GGA-PBE run on Co2NiSi6 (100) surface in No. 71, 7.6 Å film finished: work function = 5.0 eV
LAK run on ordered Ge0.75Si0.25 in No. 187, neutral germanium vacancy (site 2 of 3), 32-atom cell, Ge-rich finished: ΔEf = 2.6 eV